HfSiO4 [I41/amd], P on Si's site next to interstitial H, charge -1, spin 1/2, about C1 symmetry, nucleus: O with 1 P at 1.70 Å and 2 Hf at 2.10 to 2.11 Å, 1.7 Å from the atom with the most spin
functional: HSE06 hybrid DFT
remark: this charge is never the stable one
isotropic hyperfine parameter a for ¹⁷O: -31.3 MHz
¹⁷O anisotropic HFCC A$_{aniso}$ (A∥ = A$_{iso}$ + 2A_aniso): -10.6 MHz
¹⁷O quadrupole coupling constant: -3.71 MHz
asymmetry of the EFG tensor: 0.49
atomic spin population (Voronoi partitioning): 0.071 electrons
atomic s spin population ρ$_s$ (PAW sphere): 0.004 electrons

clean monoclinic HfO$_2$(001) slab, surface Hf atom (bonded to 6 O and H; 1.2 Å below the adsorbate-free surface's top heavy atom) beside reacted B2H6 (split into BH2 (on Hf and O) and BH4 (on Hf)), coverage 0.95 per nm²
functional: PBEsol ΔSCF on r2SCAN+rVV10 geometries
remark: its lab check passed, but had no case like this; the surface is metastable, as it has a lower form; other products may be lower; less sure for a transition metal in a compound
Hf 4f7/2 binding energy shift relative to the substrate peak: 0.22 eV

monoclinic ZrO$_2$ [P2$_1$/c, monoclinic], Si substituting for Zr ($\mathrm{Si_{Zr}}$), neutral, Si relaxed off the site
functional: DFT (PBEsol)
d(Si–O) for the 4th closest O atom among the neighbours of Si and of its initial site: 1.73 Å
Si–O bond-stretching force constant (4th closest O atom among the neighbours of Si and of its original site): 10.8 eV/Å²
d(Si–O) for the 5th closest O atom among the neighbours of Si and of its initial site: 2.69 Å
Si–O bond-stretching force constant (5th closest O atom among the neighbours of Si and of its original site): -2.9 eV/Å²
d(Si–O) for the 6th closest O atom among the neighbours of Si and of its initial site: 2.80 Å
Si–O bond-stretching force constant (6th closest O atom among the neighbours of Si and of its original site): -2.6 eV/Å²

diffusion of subsurface N toward the Ti(0001) surface, 1.9 N atoms/nm², from its most stable site up to 2.15 Å deep to that on the surface
functional: r2SCAN+rVV10 on rescaled rev-vdW-DF2 geometries
remark: the same calculation in rev-vdW-DF2 missed its lab check; magnetic, but relaxed without spin
overall energy barrier without zero-point correction: 1.19 eV

zero-bias junction of FE Hf$_{0.5}$Zr$_{0.5}$O$_2$(001) (Pca2_1) with O-terminated IrO$_2$(100) on both sides, 10 cation planes thick, ordered alloy, rutile IrO2 strained to fit the film, abrupt single-domain model, polarization counted from cubic fluorite, planes counted from the interface that the polarization points away from
functional: r2SCAN+rVV10
remark: not checked against measurements; the film became distorted at an interface
mean QTAIM charge of the cations in cation plane 7: 2.67 e
mean QTAIM charge of the cations in cation plane 8: 2.67 e
mean QTAIM charge of the cations in cation plane 9: 2.66 e
mean QTAIM charge of the cations in cation plane 10: 2.63 e

the reaction SiCl3* → SiCl2* + Cl* on Mo/Si-terminated tetragonal MoSi2(110)
functional: r2SCAN+rVV10//rev-vdW-DF2
remark: not checked against measurements
ΔE of reaction with adsorbates at infinite separation: -0.36 eV

theta-Al$_2$O$_3$ [C2/m, monoclinic], Hf substituting for Al adjacent to the H interstitial ($\mathrm{Hf_{Al}}$–$\mathrm{H_{i}}$), charge -1, spin 1/2, on the Al site with 6 O at a mean 1.93 Å, about Cs symmetry, nucleus: Hf with 1 H at 1.96 Å and 6 O at 2.03 to 2.30 Å, part of the defect and with the most spin
functional: HSE06 hybrid DFT
remark: hardly checked against measurements for such a metal; the orbital term is left out, and may be large; the isotropic part lacks core polarization
¹⁷⁷Hf isotropic hyperfine parameter a$_{iso}$: 94.1 MHz
axial part (A∥ − A$_{iso}$)/2 of the ¹⁷⁷Hf hyperfine tensor: -12.5 MHz

RuAl (CsCl structure) Σ3 (111)[1$\bar{1}$0] STGB containing Ni substituted for Al, 1.62 solute atoms per nm²
functional: LDA + Landauer transport
remark: the same calculation in r2SCAN missed its lab check on pure metals' clean boundaries; may not be converged; its magnetic state is unsure
RA_doped − RA_clean: 0.26 fΩ m²
resistance-area product: 1.74 fΩ m²
mean electron reflection probability: 70.8 %
area-normalised Landauer conductance, G/A: 0.4056 ×10¹⁵ S/m²

a shorted capacitor of polar (Pca21) ZrO2 (111) between Ru(0001) electrodes, 6 cation planes thick, hcp Ru strained to fit the film, abrupt single-domain model, polarization counted from cubic fluorite, with 1/2 O removed and 1/2 F added for each outermost cation at its top interface, polarized toward the top interface, at the interface that the polarization points away from
functional: r2SCAN+rVV10
remark: not checked against measurements
N$_{contacts}$/A for O(film)–Ru(electrode): 10.9 per nm²
shortest distance from a film oxygen atom to an electrode ruthenium atom: 1.98 Å
mean contact distance d(O_film–Ru_electrode): 2.17 Å
N$_{contacts}$/A for Zr(film)–Ru(electrode): 32.8 per nm²
shortest distance from a film zirconium atom to an electrode ruthenium atom: 2.95 Å
mean contact distance d(Zr_film–Ru_electrode): 3.44 Å

(010)-oriented β-Ga$_2$O$_3$ with a hydroxylated surface (terminal OH: 5.8 × 10¹⁴ cm⁻², bridging OH: 5.8 × 10¹⁴ cm⁻²), C atom (in C2H3O2; bonded to 2 O and C) of the adsorbed product of the step OH* + AcOH → OAc* + H2O, coverage 0.73 per nm²
functional: PBEsol ΔSCF on r2SCAN+rVV10 geometries
remark: its lab check passed, but had no case like this; the product may have lower forms; less sure, as electrons probably drifted into a level that the hole pulls down
C 1s BE (vs. E$_{vac}$ of the adsorbate-free surface, one-point calibration to experiment): 293.63 eV

amorphous GeSe, reaction Ge-Ge + HF → Ge-F + H-Ge of one molecule with one Ge-Ge bond, lowest found in a search over such bonds
functional: r2SCAN on r2SCAN+rVV10 geometries
remark: barely checked against measurements; a learned potential made the glass; probably about 0.2 eV too low, to judge by coupled cluster on molecules
ΔE‡ (relative to the separated gas molecule and glass): 0.71 eV

gas-phase Ta(CH$_3$)$_2$Br$_3$···Al(CH$_3$)$_3$ adduct formed prior to ligand exchange to Ta(CH$_3$)$_3$Br$_2$ and Al(CH$_3$)$_2$Br, singlet
functional: ωB97X-D3(BJ)
Al-Br bond distance (bond that forms during the reaction): 2.74 Å
Mayer bond order of the Al–Br bond formed in the reaction: 0.26